Calculated properties

When L12 trinickel silicide is calculated with PBEsol+DMFT, the largest long-lived d-shell local moment in the paramagnetic state is 0.074 Bohr magnetons and the maximum instantaneous local moment of a d shell is 1.001 Bohr magnetons.
When NiO₂F [C222₁] is calculated with PBEsol+DMFT, the largest long-lived d-shell local moment in the paramagnetic state is 1.088 Bohr magnetons and the maximum instantaneous local moment of a d shell is 1.561 Bohr magnetons.
We ran PBEsol+DMFT on FeCa₂N₂ [C2/m] (remark: not the ground state) and found that its largest long-lived d-shell local moment in the paramagnetic state is 2.750 Bohr magnetons and its maximum instantaneous local moment of a d shell is 2.983 Bohr magnetons.
We ran PBEsol+DMFT on PdTiZr [P4/nmm] and found that its largest long-lived d-shell local moment in the paramagnetic state is 0.157 Bohr magnetons, its maximum instantaneous local moment of a d shell is 1.666 Bohr magnetons and its effective mass enhancement is 1.090.
When manganese at the titanium position in CoCrTi₂ [Fm3̄m] (1/16 substitution) is calculated with PBEsol+DMFT, the largest long-lived d-shell local moment in the paramagnetic state is 1.462 Bohr magnetons and the maximum instantaneous local moment of a d shell is 2.620 Bohr magnetons.
When a (001)-oriented surface of Ni₄Rh₅ [I4/mmm] (7.3 Å thick film) is calculated with PBEsol+DMFT, the largest long-lived d-shell local moment in the paramagnetic state is 0.441 Bohr magnetons, the maximum instantaneous local moment of a d shell is 1.319 Bohr magnetons and the effective mass enhancement is 1.718.
We ran PBEsol+DMFT on a (110) film of MoMn2Al (about 8 Å thick, with In for the outermost Al) and found that its largest long-lived d-shell local moment in the paramagnetic state is 1.705 Bohr magnetons, its maximum instantaneous local moment of a d shell is 2.569 Bohr magnetons and its effective mass enhancement is 2.766.
We ran PBEsol+DMFT on a (100)-oriented surface of Nb₂TaO₆ [P4₂/mnm] (9.8 Å thick film) and found that its largest long-lived d-shell local moment in the paramagnetic state is 0.075 Bohr magnetons and its maximum instantaneous local moment of a d shell is 1.441 Bohr magnetons.
When RhFeS₄ [P2₁/c] is calculated with PBEsol+DMFT (remark: doubtful: differences from other cells or methods may come from unequal k-meshes, smearings or other settings), the largest long-lived d-shell local moment in the paramagnetic state is 0.290 Bohr magnetons, the maximum instantaneous local moment of a d shell is 1.555 Bohr magnetons and the effective mass enhancement is 1.179.
When FeCo2 [P21/m] is calculated with PBEsol+DMFT, the largest long-lived d-shell local moment in the paramagnetic state is 0.982 Bohr magnetons, the maximum instantaneous local moment of a d shell is 2.056 Bohr magnetons and the effective mass enhancement is 1.930.
When Ni₃CoCa₄O₄ [Fmmm] is calculated with PBEsol+DMFT, the largest long-lived d-shell local moment in the paramagnetic state is 1.151 Bohr magnetons and the maximum instantaneous local moment of a d shell is 1.472 Bohr magnetons.
When Ni₃Fe₃Co₂ [P4mm] is calculated with PBEsol+DMFT, the largest long-lived d-shell local moment in the paramagnetic state is 2.184 Bohr magnetons and the maximum instantaneous local moment of a d shell is 2.566 Bohr magnetons.